Relaxed structures from a DFT study of Ti substituting for Al at the coincidence interface of Al3Sc(111) with Ru(0001)

They can include metastable forms and reference structures, such as a clean host or a free molecule. Learned potentials proposed many of the starting structures, and made any amorphous part.

A slab (Al53Ru52Sc18Ti, net moment 2 μB), relaxed in r2SCAN with the first 25 atoms held:
124
Lattice="8.6688 5.0049 0 -8.6688 5.0049 0 0 0 33.41" pbc="T T F"
Ru -1.451 5.388 12.631
Ru 0.715 7.212 12.631
Ru -1.948 8.176 12.631
Ru -0.724 2.643 12.686
Ru -3.372 3.462 12.69
Ru 3.98 3.913 12.686
Ru -5.941 4.21 12.686
Ru 1.166 4.573 12.726
Ru 6.014 5.797 12.69
Ru -3.962 6.317 12.726
Ru 3.343 6.512 12.69
Ru 0.112 9.886 12.726
Ru 1.995 1.92 12.762
Al 3.46 2.649 14.802
Al -2.259 2.723 14.794
Al 0.631 2.825 14.802
Al 4.817 5.203 14.794
Al -6.775 5.292 14.802
Al 3.427 7.845 14.794
Al -0.731 5.261 14.937
Al -2.418 7.616 14.937
Al 0.465 7.899 14.937
Sc -3.725 5.145 14.993
Sc 7.647 5.262 14.993
Sc 2.063 5.365 14.993
Ru -1.111 1.146 6.504
Ru 3.548 2.308 6.502
Ru 0.882 3.063 6.501
Ru -1.789 3.835 6.505
Ru 5.547 4.231 6.504
Ru -4.45 4.615 6.504
Ru 2.883 4.992 6.504
Ru -7.11 5.383 6.501
Ru 0.207 5.763 6.5
Ru -2.447 6.547 6.5
Ru 4.886 6.921 6.505
Ru 2.226 7.691 6.505
Ru -0.44 8.454 6.5
Ru 1.996 1.917 8.515
Ru -0.673 2.674 8.518
Ru -3.346 3.463 8.524
Ru 3.986 3.85 8.519
Ru -5.994 4.233 8.518
Ru 1.317 4.597 8.515
Ru -1.354 5.377 8.508
Ru 6.005 5.769 8.524
Ru -4.012 6.169 8.516
Ru 3.328 6.527 8.523
Ru 0.674 7.295 8.508
Ru -2.001 8.093 8.508
Ru 0.014 10 8.515
Ru -1.085 1.122 10.613
Ru 3.533 2.323 10.617
Ru 0.874 3.05 10.616
Ru -1.797 3.832 10.609
Ru 5.548 4.246 10.609
Ru -4.445 4.656 10.614
Ru 2.841 4.984 10.613
Ru -7.094 5.39 10.617
Ru 0.193 5.745 10.581
Ru -2.46 6.573 10.581
Ru 4.883 6.925 10.595
Ru 2.233 7.689 10.608
Ru -0.419 8.456 10.58
Al 0.55 1.098 17.281
Al -3.779 3.567 17.308
Sc -0.882 3.573 17.295
Al 1.997 3.585 17.282
Sc 4.857 3.587 17.299
Al -5.237 6.094 17.283
Al -2.319 6.084 17.319
Al 0.549 6.118 17.319
Al 3.453 6.113 17.309
Al 6.306 6.098 17.31
Al -0.917 8.583 17.319
Sc 2.002 8.621 17.299
Sc 1.987 1.928 19.648
Al -0.898 1.93 19.67
Al -5.24 4.429 19.677
Al -2.329 4.42 19.674
Al 0.548 4.428 19.668
Al 3.436 4.421 19.674
Al 6.316 4.422 19.677
Al -3.792 6.933 19.674
Sc -0.896 6.935 19.669
Al 1.992 6.942 19.677
Sc 4.879 6.926 19.661
Al 0.549 9.439 19.672
Al -2.334 2.757 22.041
Al 0.548 2.76 22.037
Sc -3.768 5.253 22.027
Al -0.888 5.259 22.044
Sc 1.993 5.272 22.038
Al 4.877 5.253 22.03
Sc 7.764 5.262 22.037
Al -2.341 7.759 22.038
Al 0.557 7.776 22.027
Al 3.442 7.77 22.036
Al 3.424 2.738 22.071
Al -6.665 5.285 22.074
Al 0.56 1.084 24.443
Al -3.79 3.636 24.436
Sc -0.889 3.591 24.391
Al 2.007 3.589 24.441
Sc 4.905 3.619 24.382
Al -2.378 6.083 24.437
Al 0.579 6.064 24.432
Al 3.416 6.079 24.437
Al 6.37 6.088 24.431
Al -0.893 8.629 24.433
Sc 1.983 8.57 24.383
Ti -5.226 6.095 24.487
Sc -0.862 6.934 26.72
Sc 4.9 6.903 26.72
Sc 1.986 1.932 26.81
Al -3.73 6.895 26.849
Al -0.909 1.859 26.871
Al -5.17 4.401 26.853
Al -2.359 4.44 26.877
Al 3.413 4.44 26.896
Al 6.358 4.413 26.892
Al 0.604 4.477 26.871
Al 2.024 6.914 26.892
Al 0.528 9.452 26.901
